| compound | system | theory | remark | excess energy of Ge on a substitutional site over the most favorable Ge configuration there [eV] |
|---|---|---|---|---|
| lateral Ge diffusion within the coincidence-lattice interface of Ir(111) on Ti-terminated TiN(111) | domain-matched at 16:13 surface unit cells, 13.9° twist, TiN carrying strains of 0.8% and 0.8% | DFT-r2SCAN | this method missed its lab check; an idealized interface | 0.00 |